Calculated properties

diamond cubic Si [Fd-3m], Al on Si's site next to interstitial O, charge 0, spin 1/2, about Cs symmetry, nucleus: Si with 4 Si at 2.35 to 2.36 Å, 5.74 Å from the atom with the most spin | HSE06 (remark: this charge is never the stable one; probably depends on the cell's size; sensitive to the k-mesh; the isotropic part lacks core polarization) | ²⁹Si isotropic hyperfine coupling constant -9.39 MHz | b(²⁹Si) (A∥ = a + 2b) -2.48 MHz